According to B3LYP-D4/C-PCM with no outer waters, aqueous [RuO(SO4)(H2O)4] (octahedral, triplet, ligand bound by 1 sulfuryl O; ligand, in any protonation state: sulfate) has a highest harmonic vibrational frequency of 3785 cm^-1.
At the B3LYP-D4/C-PCM with no outer waters level, [WF2(OH)2(H2O)2] dissolved in water (distorted octahedron, 2S+1 = 3) shows a highest harmonic vibrational frequency of 3813 cm^-1.